Computed values

With RPBE, we obtain for Si diffusion along the Σ3 (111)[1-10] symmetric tilt grain boundary in bcc W (remark: the same calculation in r2SCAN missed its lab check) a ΔE_seg (reference: most stable solute site in bulk W, negative = segregation favored) of -1.43 eV.